DFT results

r2SCAN with HSE06 band edges run on Ag2ZnIn2S5 (Cm), Al_Zn center, at the chemical potential limit most favorable to the defect finished: defect formation energy with EF halfway between the VBM and CBM = 0.16 eV